An O atom (bonded to 2 Ga and 1 Zn; 3.10 Å from the defect) at interstitial H (charge +1; as a hydroxyl; nearest metals Ga at 2.3 Å, Ga at 2.3 Å, Zn at 2.4 Å, Ga at 2.7 Å and Zn at 3.0 Å) in amorphous gallium-zinc oxide (1:1 Ga:Zn) was studied in r²SCAN (remark: such values missed their lab check; a learned potential made the glass; includes a lasting rearrangement of the glass; the sign means little, as η is near 1), where its ¹⁷O quadrupolar coupling constant C_Q equals 4.66 MHz and its quadrupole asymmetry parameter η equals 0.96.